Simulation summary

According to r²SCAN on HSE06 geometries, a W interstitial in wurtzite GaN (charge +3, spin 1/2, about Cs symmetry, nucleus: N with 3 Ga at 1.96 to 1.98 Å and 1 W at 1.98 Å, 1.98 Å from the atom with the most spin, mean of 2 alike) has a ¹⁴N nuclear quadrupole coupling constant of 0.94 MHz and a site spin magnetisation (Voronoi-cell integration) of 0.054 electrons.

According to r²SCAN on HSE06 geometries, B on Si's site next to C on N's site in β-Si3N4 (P63/m) (charge +1, spin 1/2, on the N site with 3 Si at a mean 1.73 Å, about C1 symmetry, nucleus: N with 3 Si at 1.73 to 1.74 Å, 2.77 Å from the atom with the most spin) has a ¹⁴N nuclear quadrupole coupling constant of -2.11 MHz and a site spin magnetisation (Voronoi-cell integration) of 0.045 electrons.

At the r²SCAN on HSE06 geometries level, a Zn dopant on a Si site in sinoite (Si2N2O) (charge -1, spin 1/2, about C1 symmetry, nucleus: N with 2 Si at 1.65 to 1.67 Å and 1 Zn at 1.93 Å, 3.02 Å from the atom with the most spin) shows a ¹⁴N nuclear quadrupole coupling constant of -1.75 MHz and a site spin magnetisation (Voronoi-cell integration) of 0.080 electrons.

At the r²SCAN on HSE06 geometries level, a Si dopant on an Al site in wurtzite AlN (P6_3mc) (charge 0, spin 1/2, about Cs symmetry, nucleus: N with 1 Si at 1.81 Å and 3 Al at 1.90 to 1.92 Å, 1.81 Å from the atom with the most spin) (remark: this charge is never the stable one) shows a ¹⁴N nuclear quadrupole coupling constant of 1.03 MHz and a site spin magnetisation (Voronoi-cell integration) of 0.055 electrons.